Calculated properties

1. α-cristobalite SiO2(101) with 4.9 Q³ silanols/nm², O atom (bonded to C and Al; accepting 2 H bonds from O) of intact adsorbed AlMe2(OiPr), coverage 0.61 per nm²: r2SCAN on r2SCAN+rVV10 geometries Bader charge of O (ground state) -1.36 e, Bader charge of O (with the core hole, counting its charge) -0.79 e, adsorbate's gain of Bader electrons with the core hole (which overstates the charge transfer) 0.12
2. InGaZnO4 in P2/m, monoclinic, substitutional magnesium on the zinc site (Mg_Zn), Ga and Zn ordered in rows, charge 0, Cs symmetry: RPBE at r2SCAN's lattice mean distance from Mg to 4 O neighbours (for the defect's Mg) 1.967 Å
3. (0001) face of ruthenium with 25% of its hcp hollows filled by oxygen in a 2×2 superstructure, surface Ru atom (bonded to 9 Ru, and to I and Ti of the adsorbate; 1.2 Å below the adsorbate-free surface's top heavy atom) beside reacted TiI4 (split into ITi (on O and Ru) and 3 × I (on Ru)), coverage 0.99 per nm²: r2SCAN on r2SCAN+rVV10 geometries (remark: other products may be lower) Bader charge of Ru (ground state) -0.08 e, Bader charge of Ru (with the core hole, counting its charge) -0.35 e
4. baddeleyite-type HfO2, titanium in an interstitial position (Ti_i), charge +2: r2SCAN meta-GGA (remark: such values missed their lab check, which had only other elements; the ground state's spin is unsure; the frozen core may make Hf's shifts 10 to 20% too large) initial-state Hf 4f binding-energy shift from the perfect crystal (mean over 2 atoms 2.5 Å from the defect's centre) 0.06 eV, initial-state Hf 4f binding-energy shift from the perfect crystal (mean over 2 atoms 3.0 Å from the defect's centre) 0.60 eV, initial-state Hf 4f binding-energy shift from the perfect crystal (mean over 2 atoms 3.3 Å from the defect's centre) 0.34 eV